Simulation summary

excess Cu atom in non-crystalline MgAl2O4, total cell charge 0, mean over cells of the lowest-energy site | r2SCAN+rVV10 on r2SCAN geometries (remark: not checked against measurements; a learned potential made the glass) | solution energy (against bulk Cu) 2.83 eV | solution energy (against a free Cu atom) -1.31 eV
pseudomorphic Cu film on W(100) | rev-vdW-DF2 (remark: the same calculation in r2SCAN+rVV10 missed its lab check on wetting) | energy per atom to add monolayer 1 from the unstrained bulk metal (negative if it wets) -0.52 eV | energy per atom to add monolayer 2 from the unstrained bulk metal -0.23 eV | energy per atom to add monolayer 3 from the unstrained bulk metal 0.19 eV | change in surface energy from the first monolayer, against the bulk metal -0.83 J/m² | binding energy per atom of the first monolayer against free atoms (positive if bound) 4.12 eV | energy per atom to bury the first monolayer under the substrate's top layer 1.60 eV